r2SCAN run on baddeleyite (zirconia), N–N complex (N_O–N_O), charge +2, at a 3-fold site of O, C1 symmetry, local vibrational mode: the only one, mainly a stretch of N-N (remark: its lab check passed, but had no case like this; the ground state's spin is unsure) finished: Δω_harm (¹⁴N → ¹⁵N at both defect N sites) = -49.3 cm-1
r2SCAN+rVV10 run on wurtzite-type GaN with beryllium substituted on 25% and tin on 25% of the cation sites, 0 GPa, one Ga24Be12Sn12N48 quasirandom supercell, lowest of the unconstrained ferroelectric switching paths found, 48 formula units finished: volume per cation at the transition state = 23.05 Å³, transition-state c/a ratio = 1.665, calculated energy gap (at the transition state) = 0.86 eV